Calculated properties

When Ge-alloyed polar Pca2₁ ZrO2 with Ge on 6.25% of cation sites (no applied stress, random alloy modelled by one Zr30Ge2O64 SQS, single-domain, axis convention: 1 the longest axis, 3 parallel to P on the fluorite-referenced branch) is calculated with r2SCAN+rVV10 (remark: not checked against measurements), the piezoelectric stress constant e33 is -1.89 C/m², the piezoelectric stress constant e31 is -2.29 C/m², the piezoelectric stress constant e32 is -2.16 C/m², the piezoelectric stress constant e15 is -0.39 C/m² and the piezoelectric stress constant e24 is 1.04 C/m². When wurtzite GaN with Sc on 25% of the cation sites ((0001) film at -3% biaxial strain, one quasi-random Ga36Sc12N48 cell, single domain) is calculated with PBEsol (remark: not checked against measurements), the piezoelectric stress constant e33 is 0.67 C/m², the piezoelectric stress constant e31 is -0.66 C/m², the piezoelectric stress constant e15 is -0.45 C/m² and the piezoelectric modulus e31,f of a laterally clamped film is -0.93 C/m². We ran r2SCAN+rVV10 on wurtzite ZnO co-doped with Na (8.33% of cation sites) and Ga (8.33% of cation sites) (stress-free, Zn40Na4Ga4O48 SQS supercell, one configuration, monodomain) (remark: not checked against measurements) and found that its piezoelectric stress constant e33 is 1.35 C/m², its piezoelectric stress constant e31 is -0.60 C/m², its piezoelectric stress constant e15 is -0.49 C/m² and its piezoelectric modulus e31,f of a laterally clamped film is -1.36 C/m². When polar orthorhombic (Pca21) Hf0.5Zr0.5O2 ((111) film, +2% biaxial strain, Hf16Zr16O64 SQS cell, single domain, axis 1 = long axis, axis 3 ∥ P (fluorite reference)) is calculated with r2SCAN+rVV10 (remark: not checked against measurements), the piezoelectric stress constant e33 is -1.49 C/m², the piezoelectric stress constant e31 is -2.49 C/m², the piezoelectric stress constant e32 is -1.86 C/m², the piezoelectric stress constant e15 is -0.41 C/m² and the piezoelectric stress constant e24 is 0.69 C/m². When wurtzite GaN co-doped with Mg (8.33% of cation sites) and Zr (8.33% of cation sites) ((0001) film, -2% epitaxial strain, one Ga40Mg4Zr4N48 SQS supercell, single-domain state) is calculated with r2SCAN+rVV10 (remark: not checked against measurements), the piezoelectric stress constant e33 is 0.92 C/m², the piezoelectric stress constant e31 is -0.67 C/m², the piezoelectric stress constant e15 is -0.43 C/m² and the piezoelectric modulus e31,f of a laterally clamped film is -0.96 C/m². When Y-doped wurtzite AlN with Y on 16.7% of cation sites (stress-free, Al40Y8N48 SQS supercell, one configuration, monodomain) is calculated with PBEsol (remark: not checked against measurements), the piezoelectric stress constant e33 is 1.91 C/m², the piezoelectric stress constant e31 is -0.77 C/m², the piezoelectric stress constant e15 is -0.41 C/m² and the piezoelectric modulus e31,f of a laterally clamped film is -1.62 C/m². We ran LDA on Lu-doped wurtzite GaN with Lu on 16.7% of cation sites ((0001) film, +1% epitaxial strain, one Ga40Lu8N48 SQS supercell, single-domain state) (remark: not checked against measurements) and found that its piezoelectric stress constant e33 is 1.52 C/m², its piezoelectric stress constant e31 is -0.48 C/m², its piezoelectric stress constant e15 is -0.26 C/m² and its piezoelectric modulus e31,f of a laterally clamped film is -1.11 C/m². We ran r2SCAN+rVV10 on polar Pca2₁ Hf0.5Zr0.5O2 with cation-site fractions of 6.25% La and 6.25% Ta ((001) film, -2% biaxial strain, Hf14Zr14La2Ta2O64 SQS cell, single domain, axis 1 = long axis, axis 3 ∥ P (fluorite reference)) (remark: not checked against measurements) and found that its piezoelectric stress constant e33 is -1.09 C/m², its piezoelectric stress constant e31 is -0.98 C/m², its piezoelectric stress constant e32 is -1.55 C/m², its piezoelectric stress constant e15 is -0.03 C/m² and its piezoelectric stress constant e24 is 0.91 C/m². We ran r2SCAN+rVV10 on Y-doped wurtzite AlN with Y on 33.3% of cation sites ((0001) film, +1% epitaxial strain, one Al32Y16N48 SQS supercell, single-domain state) (remark: not checked against measurements) and found that its piezoelectric stress constant e33 is 2.25 C/m², its piezoelectric stress constant e31 is -0.75 C/m², its piezoelectric stress constant e15 is -0.35 C/m² and its piezoelectric modulus e31,f of a laterally clamped film is -1.96 C/m². We ran r2SCAN+rVV10 on wurtzite-type Al0.75Sc0.25N substituted with calcium on 6.25% of the cation sites and compensating nitrogen vacancies on 2.08% of the nitrogen sites (stress-free, Al33Sc12Ca3N47 SQS supercell, one configuration, monodomain) (remark: not checked against measurements) and found that its piezoelectric stress constant e33 is 2.57 C/m², its piezoelectric stress constant e31 is -0.61 C/m², its piezoelectric stress constant e15 is -0.33 C/m² and its piezoelectric modulus e31,f of a laterally clamped film is -2.02 C/m². When Nb/N co-substituted polar orthorhombic ZrO2, Nb at 3.12% of the cation sublattice and N at 1.56% of the anion sublattice (no applied stress, random alloy modelled by one Zr31NbO63N SQS, single-domain, axis convention: 1 the longest axis, 3 parallel to P on the fluorite-referenced branch) is calculated with r2SCAN+rVV10 (remark: not checked against measurements), the piezoelectric stress constant e33 is -1.65 C/m², the piezoelectric stress constant e31 is -1.88 C/m², the piezoelectric stress constant e32 is -2.02 C/m², the piezoelectric stress constant e15 is -0.30 C/m² and the piezoelectric stress constant e24 is 0.77 C/m². We ran r2SCAN on polar orthorhombic (Pca21) ZrO2 with Si on 12.5% of the cation sites, with the dopants filling adjacent cation planes in turn, normal to the polar phase's a axis (stress-free, Zr28Si4O64 cell, single domain, axis 1 the long one and 3 along the polarization as counted from fluorite) (remark: not checked against measurements; functionals disagree widely) and found that its piezoelectric stress constant e33 is -1.28 C/m². We ran LDA on Lu-doped wurtzite GaN with Lu on 33.3% of cation sites ((0001) film, +1% epitaxial strain, one Ga32Lu16N48 SQS supercell, single-domain state) (remark: not checked against measurements) and found that its piezoelectric stress constant e33 is 2.12 C/m², its piezoelectric stress constant e31 is -0.57 C/m², its piezoelectric stress constant e15 is -0.24 C/m² and its piezoelectric modulus e31,f of a laterally clamped film is -1.81 C/m². We ran r2SCAN+rVV10 on vacancy-compensated Ga-doped Pca2₁ Hf0.5Zr0.5O2, Ga on 12.5% of cation sites and vacancies on 3.12% of O sites ((111) film, 0% biaxial strain, Hf14Zr14Ga4O62 SQS cell, single domain, axis 1 = long axis, axis 3 ∥ P (fluorite reference)) (remark: not checked against measurements) and found that its piezoelectric stress constant e33 is -1.29 C/m², its piezoelectric stress constant e31 is -1.53 C/m², its piezoelectric stress constant e32 is -1.58 C/m², its piezoelectric stress constant e15 is -0.15 C/m² and its piezoelectric stress constant e24 is 0.58 C/m². When Sc-doped wurtzite AlN with Sc on 8.33% of cation sites (stress-free, Al44Sc4N48 SQS supercell, one configuration, monodomain) is calculated with HSE06, the piezoelectric stress constant e33 is 1.77 C/m², the piezoelectric stress constant e31 is -0.64 C/m², the piezoelectric stress constant e15 is -0.30 C/m² and the piezoelectric modulus e31,f of a laterally clamped film is -1.29 C/m². We ran LDA on wurtzite GaN with Mg on 8.33% of the cation sites and Hf on 8.33% of the cation sites ((0001) film at -2% biaxial strain, one quasi-random Ga40Mg4Hf4N48 cell, single domain) (remark: not checked against measurements) and found that its piezoelectric stress constant e33 is 0.93 C/m², its piezoelectric stress constant e31 is -0.68 C/m², its piezoelectric stress constant e15 is -0.43 C/m² and its piezoelectric modulus e31,f of a laterally clamped film is -0.98 C/m². We ran r2SCAN+rVV10 on Pca2_1 HfO2:(La,Gd) with 6.25% La and 6.25% Gd on the cation sublattice and 3.12% charge-compensating V_O on the O sublattice (no applied stress, random alloy modelled by one Hf28La2Gd2O62 SQS, single-domain, axis convention: 1 the longest axis, 3 parallel to P on the fluorite-referenced branch) (remark: not checked against measurements) and found that its piezoelectric stress constant e33 is -0.86 C/m², its piezoelectric stress constant e31 is -0.21 C/m², its piezoelectric stress constant e32 is -0.95 C/m², its piezoelectric stress constant e15 is 0.07 C/m² and its piezoelectric stress constant e24 is 0.84 C/m². We ran PBEsol on magnesium-doped wurtzite ZnO (25% of cation sites) with dopants filling consecutive basal planes in turn (Zn36Mg12O48 periodic cell, no epitaxial constraint, relaxed lattice, free of domain walls) (remark: not checked against measurements) and found that its piezoelectric stress constant e33 is 1.36 C/m², its piezoelectric stress constant e31 is -0.61 C/m², its piezoelectric stress constant e15 is -0.48 C/m² and its piezoelectric modulus e31,f of a laterally clamped film is -1.33 C/m². We ran HSE06 on vacancy-compensated B-doped Pca2₁ HfO2, B on 6.25% of cation sites and vacancies on 1.56% of O sites (no applied stress, random alloy modelled by one Hf30B2O63 SQS, single-domain, axis convention: 1 the longest axis, 3 parallel to P on the fluorite-referenced branch) (remark: not checked against measurements) and found that its piezoelectric stress constant e33 is -1.18 C/m², its piezoelectric stress constant e31 is -1.70 C/m², its piezoelectric stress constant e32 is -1.33 C/m², its piezoelectric stress constant e15 is -0.18 C/m² and its piezoelectric stress constant e24 is 0.39 C/m². We ran r2SCAN on vacancy-compensated La-doped Pca2₁ Hf0.5Zr0.5O2, La on 6.25% of cation sites and vacancies on 1.56% of O sites ((111) film, +3% biaxial strain, Hf15Zr15La2O63 SQS cell, single domain, axis 1 = long axis, axis 3 ∥ P (fluorite reference)) (remark: not checked against measurements; the polar phase is strongly distorted) and found that its piezoelectric stress constant e33 is -1.89 C/m², its piezoelectric stress constant e31 is -2.99 C/m², its piezoelectric stress constant e32 is -2.16 C/m², its piezoelectric stress constant e15 is -0.29 C/m² and its piezoelectric stress constant e24 is 0.67 C/m². We ran PBEsol on polar Pca2₁ ZrO2 with cation-site fractions of 3.12% Ga and 3.12% Nb (no applied stress, random alloy modelled by one Zr30GaNbO64 SQS, single-domain, axis convention: 1 the longest axis, 3 parallel to P on the fluorite-referenced branch) (remark: not checked against measurements) and found that its piezoelectric stress constant e33 is -1.68 C/m², its piezoelectric stress constant e31 is -2.00 C/m², its piezoelectric stress constant e32 is -1.99 C/m², its piezoelectric stress constant e15 is -0.32 C/m² and its piezoelectric stress constant e24 is 0.84 C/m². We ran r2SCAN on Sc-doped wurtzite AlN with Sc on 20.8% of cation sites (stress-free, Al38Sc10N48 SQS supercell, one configuration, monodomain) and found that its piezoelectric stress constant e33 is 1.99 C/m², its piezoelectric stress constant e31 is -0.67 C/m², its piezoelectric stress constant e15 is -0.28 C/m² and its piezoelectric modulus e31,f of a laterally clamped film is -1.57 C/m². When polar orthorhombic (Pca21) Hf0.5Zr0.5O2 with Bi on 12.5% of the cation sites and compensating vacancies on 3.12% of the O sites (stress-free, one quasi-random Hf14Zr14Bi4O62 cell, single domain, axis 1 the long one and 3 along the polarization as counted from fluorite) is calculated with PBEsol (remark: not checked against measurements), the piezoelectric stress constant e33 is -1.64 C/m², the piezoelectric stress constant e31 is -1.79 C/m², the piezoelectric stress constant e32 is -1.84 C/m², the piezoelectric stress constant e15 is -0.48 C/m² and the piezoelectric stress constant e24 is 0.68 C/m². We ran r2SCAN on vacancy-compensated Mg-doped Pca2₁ Hf0.5Zr0.5O2, Mg on 3.12% of cation sites and vacancies on 1.56% of O sites ((001) film, -1% biaxial strain, Zr16Hf15MgO63 SQS cell, single domain, axis 1 = long axis, axis 3 ∥ P (fluorite reference)) (remark: not checked against measurements) and found that its piezoelectric stress constant e33 is -0.85 C/m², its piezoelectric stress constant e31 is -1.15 C/m², its piezoelectric stress constant e32 is -1.54 C/m², its piezoelectric stress constant e15 is -0.15 C/m² and its piezoelectric stress constant e24 is 0.74 C/m². When wurtzite GaN co-doped with Mg (16.7% of cation sites) and Nb (8.33% of cation sites) (stress-free, Ga36Mg8Nb4N48 SQS supercell, one configuration, monodomain) is calculated with PBEsol (remark: not checked against measurements), the piezoelectric stress constant e33 is 1.06 C/m², the piezoelectric stress constant e31 is -0.40 C/m², the piezoelectric stress constant e15 is -0.26 C/m² and the piezoelectric modulus e31,f of a laterally clamped film is -0.76 C/m². When Sc-doped wurtzite AlN with Sc on 27.1% of cation sites (stress-free, Al35Sc13N48 SQS supercell, one configuration, monodomain) is calculated with r2SCAN+rVV10, the piezoelectric stress constant e33 is 2.24 C/m², the piezoelectric stress constant e31 is -0.72 C/m², the piezoelectric stress constant e15 is -0.26 C/m² and the piezoelectric modulus e31,f of a laterally clamped film is -1.94 C/m². When wurtzite ZnO:Si with 2.08% cation-site substitution and 2.08% of cation sites vacant for charge compensation (stress-free, Zn46SiO48 SQS supercell, one configuration, monodomain) is calculated with r2SCAN (remark: not checked against measurements), the piezoelectric stress constant e33 is 1.23 C/m², the piezoelectric stress constant e31 is -0.63 C/m², the piezoelectric stress constant e15 is -0.49 C/m² and the piezoelectric modulus e31,f of a laterally clamped film is -1.25 C/m². We ran r2SCAN+rVV10 on Ce-alloyed polar Pca2₁ Hf0.25Zr0.75O2 with Ce on 3.12% of cation sites (no applied stress, random alloy modelled by one Zr24Hf7CeO64 SQS, single-domain, axis convention: 1 the longest axis, 3 parallel to P on the fluorite-referenced branch) (remark: not checked against measurements) and found that its piezoelectric stress constant e33 is -1.68 C/m², its piezoelectric stress constant e31 is -1.64 C/m², its piezoelectric stress constant e32 is -1.81 C/m², its piezoelectric stress constant e15 is -0.23 C/m² and its piezoelectric stress constant e24 is 0.70 C/m². When Pca2_1 ZrO2:(Al,Si) with 6.25% Al and 3.12% Si on the cation sublattice and 1.56% charge-compensating V_O on the O sublattice (no applied stress, random alloy modelled by one Zr29Al2SiO63 SQS, single-domain, axis convention: 1 the longest axis, 3 parallel to P on the fluorite-referenced branch) is calculated with r2SCAN+rVV10 (remark: not checked against measurements; the polar phase is strongly distorted), the piezoelectric stress constant e33 is -1.40 C/m², the piezoelectric stress constant e31 is -1.01 C/m², the piezoelectric stress constant e32 is -1.76 C/m², the piezoelectric stress constant e15 is -0.21 C/m² and the piezoelectric stress constant e24 is 0.96 C/m². We ran LDA on vacancy-compensated Ba-doped Pca2₁ ZrO2, Ba on 6.25% of cation sites and vacancies on 3.12% of O sites ((111) film, -2% biaxial strain, Zr30Ba2O62 SQS cell, single domain, axis 1 = long axis, axis 3 ∥ P (fluorite reference)) (remark: not checked against measurements) and found that its piezoelectric stress constant e33 is -3.01 C/m², its piezoelectric stress constant e31 is -1.21 C/m², its piezoelectric stress constant e32 is -2.67 C/m², its piezoelectric stress constant e15 is -0.24 C/m² and its piezoelectric stress constant e24 is 0.56 C/m². We ran HSE06 on wurtzite GaN co-doped with Be (12.5% of cation sites) and Ti (12.5% of cation sites) (stress-free, Ga36Be6Ti6N48 SQS supercell, one configuration, monodomain) (remark: not checked against measurements) and found that its piezoelectric stress constant e33 is 0.97 C/m², its piezoelectric stress constant e31 is -0.33 C/m², its piezoelectric stress constant e15 is -0.16 C/m² and its piezoelectric modulus e31,f of a laterally clamped film is -0.65 C/m². We ran LDA on Sc-doped wurtzite AlN with Sc on 37.5% of cation sites (stress-free, Al30Sc18N48 SQS supercell, one configuration, monodomain) and found that its piezoelectric stress constant e33 is 3.02 C/m², its piezoelectric stress constant e31 is -0.84 C/m², its piezoelectric stress constant e15 is -0.24 C/m² and its piezoelectric modulus e31,f of a laterally clamped film is -3.48 C/m².